Compound & Case & Method & Remark & non-dissociative adsorption energy (negative if bound) [eV] \\
\hline
Ru(0001) (clean surface) & (cyclopentadienyl)trimethoxohafnium adsorbed on a full inhibitor layer of acetic acid (bound by AcOH → C2H3O2* + ½ H2; 7.6 per nm²), less one molecule per cell,, slab cell with a surface area of 1.57 nm² & r2SCAN+rVV10 & not checked against measurements & -0.88 \\
a-HfO$_{2}$ with an OH site density of 6.7 sites/nm² & tricarbonyl(trimethylenemethane)ruthenium adsorbed on a full inhibitor layer of acetic acid (bound by AcOH + OH* → C2H3O2* + H2O; 6.7 per nm²), less one molecule per cell,, slab cell with a surface area of 1.19 nm² & rev-vdW-DF2//r2SCAN+rVV10 & not checked against measurements; one patch of a glass that a learned potential made & -0.47 \\